CH<sub>3</sub>NHCH<sub>2</sub>CH adsorbate on Ni(111) by RPBE//rev-vdW-DF2 (remark: the same calculation in rev-vdW-DF2 missed its lab check) -> formation energy w.r.t. CH<sub>4</sub>(g) + NH<sub>3</sub>(g) + H<sub>2</sub>(g) 3.89 eV
atomic oxygen adsorbed on iridium (111) with fluorine preadsorbed at 11.6 atoms/nm², lateral cell area: 1.03 nm² by RPBE//rev-vdW-DF2 (remark: the same calculation in rev-vdW-DF2 missed its lab check on clean surfaces) -> formation energy ΔE<sub>f</sub> with respect to gaseous H<sub>2</sub>O and H<sub>2</sub> 1.03 eV, change in adsorbate binding energy from the clean surface (positive = weakened, negative = strengthened) 0.18 eV
atomic H adsorbed on Ru(0001) precovered with 1.9 chd per nm², 1.59 nm² cell, chd: 1,3-cyclohexadiene by r²SCAN+rVV10//rev-vdW-DF2 (remark: the same calculation in rev-vdW-DF2 missed its lab check on clean surfaces) -> formation energy relative to H<sub>2</sub>(g) -0.70 eV
RhH(CO)<sub>3</sub> adsorbate on Rh(111) by RPBE//rev-vdW-DF2 (remark: the same calculation in rev-vdW-DF2 missed its lab check) -> formation energy relative to Rh(s), CH<sub>4</sub>(g), H<sub>2</sub>O(g) and H<sub>2</sub>(g) 4.46 eV
O_i point defect near the interface of a-HfO<sub>2</sub> on a-InGaZnO<sub>4</sub>, 0.5 Å into the amorphous HfO2 from interface 1, bonded to 1 O + 1 Zn at charge +2, bonded to 1 Hf + 1 In + 1 Zn at charge -2, Fermi level at the VBM of amorphous InGaZnO4, against O2 molecules by r2SCAN meta-GGA (remark: one site in one model; not checked against measurements) -> E<sub>f</sub> (q = 0) 0.35 eV
a-InGaZnO<sub>4</sub>:F_i, fluoride site in the -1 state, F bound to 3 Zn (1.99, 2.08, 2.44 Å), E<sub>F</sub> at the CB edge, vs. ½F<sub>2</sub> by r2SCAN meta-GGA (remark: a learned potential made the glass; not checked against measurements; one site in one model) -> E<sub>f</sub> (q = -1) -2.95 eV
Ni(Me-amd) adsorbed on Al/Ni-terminated NiAl(110) precovered with 4.3 CN per nm², 0.94 nm² cell, Me-amd: N,N'-dimethylacetamidinate by optB88-vdW//rev-vdW-DF2 (remark: the same calculation in rev-vdW-DF2 missed its lab check on clean surfaces; the surface itself rearranges; the search may have missed a lower arrangement of the layer) -> formation energy relative to Ni(s), CH<sub>4</sub>(g), NH<sub>3</sub>(g) and H<sub>2</sub>(g) 2.95 eV, change in adsorbate binding energy from the clean surface (positive = weakened, negative = strengthened) -0.72 eV
substitutional N at the O site in a-InGaZnO with In:Ga:Zn = 2:3:1, O site, pre-defect bonds 1.84/1.87 Å to Ga and 2.07 Å to In, E<sub>F</sub> = E<sub>C</sub>, vs. ½N<sub>2</sub> and ½O<sub>2</sub> by HSE06 hybrid DFT (remark: a learned potential made the glass; not checked against measurements, and a related check on crystals missed; a single hole may be bound too weakly; one site in one model) -> E<sub>f</sub> (q = 0) 4.59 eV